First-principles data

With r2SCAN with spin–orbit coupling, we obtain for electrons in Cu2Ga2TeSe3 [C2] (remark: The undoped crystal's own electrons and holes change the coefficient by 10 μV/K or more up to 10¹⁸ per cm³ at 900 K, and the second set's often at heavier doping and lower temperature too. Those values hang on the gap, and on giving electrons and holes the same relaxation time. r2SCAN usually makes a gap too narrow. HSE06 gives these bands a gap of 1.22 eV) a thermopower S with 1e+18 carriers/cm³ at 900 K of -257 μV K⁻¹, a thermopower S with 1e+19 carriers/cm³ at 900 K of -166 μV K⁻¹ and a thermopower S with 1e+20 carriers/cm³ at 900 K of -93 μV K⁻¹. With hybrid DFT (HSE06), we obtain for Sr3ErRhO6 [R-3c, rhombohedral] an ion-clamped dielectric constant of 4.10, a refr. index of 2.02, a linear birefringence of 0.160, a reflectance in the transparent region below the gap of 0.115 and an αe of 18.8 Å³ per formula unit.